scalar-relativistic MP2 run on Ga–Hg pair (neutral atoms, isolated), lowest-energy electronic solution found, classical scattering integral over the repulsive part of the pair potential, energy as ECM (remark: not checked against measurements) finished: momentum-transfer cross section (at 100 eV) = 4.81 Å², momentum-transfer cross section (at 300 eV) = 3.13 Å²
RPBE + defect scattering theory run on titanium disilicide (space group #63), point defect Bᵢ (remark: not checked against measurements) finished: residual resistivity in the dilute limit (averaged over directions) = 11.7 μΩ cm per at.%